First-principles data

## α-quartz SiO2 in P3221, C on Si's site, charge -1, spin 1/2, about C1 symmetry, nucleus: O with 2 Si at 1.60 to 1.61 Å, 3.78 Å from the atom with the most spin
HSE06 results
remark: this charge is never the stable one
atomic p spin population ρ_p (PAW sphere): 0.002 electrons